Simulation summary

Task: estimate the HSE06 result for antipolar orthorhombic ZrO₂.
Answer: calculated band gap 5.38 eV
As measured, ZrO2 (phase not stated) has a band gap of 5.8 eV (indirect).

Q: What does r2SCAN give for tetragonal intermetallic U₂Fe₂Sn (P4/mbm)?
A: The calculated band gap is 0.00 eV.

Q: What does r2SCAN give for orthorhombic thallium vanadium sulfide TlV₂S₄ (Imm2)?
A: The calculated band gap is 0.14 eV.

Task: estimate the HSE06 result for trigonal cesium barium aluminum fluoride CsBaAlF₆ (P3m1).
Answer: calculated band gap 8.65 eV